Within r²SCAN, Cu₂ZnGeTe₂S₂ (Fmm2) is found to have an atomic volume of 22.6 Å3/atom.
V₄Re (R3̄m) was studied in r²SCAN, where its atomic volume equals 13.4 Å3/atom.